Simulation summary

bare monoclinic ZrO2(-111), surface Zr atom (bonded to 6 O and H; 0.8 Å below the adsorbate-free surface's top heavy atom; one of 2 alike) beside reacted trisilylamine (split into SiH3 (on O) and H6NSi2 (on Zr)), coverage 0.75 per nm²
functional: HSE06 ΔSCF on r2SCAN+rVV10 geometries
remark: its lab check passed, but had no case like this; its calibration, in a metal, may not carry over; other products may be lower; less sure for a transition metal in a compound
core-level Zr 3d5/2 binding energy (from the vacuum level of the adsorbate-free surface, calibrated to one measured line): 186.62 eV